Calculated properties

Calculations on magnesium atom replacing nickel at the Σ3 [11̄0](111) symmetric tilt grain boundary in NiAl of CsCl type (one impurity atom per 0.57 nm²) with RPBE (remark: not checked against measurements) yield a lowest segregation energy, referenced to a substitutional site in bulk NiAl (negative values favour segregation) of -0.33 eV.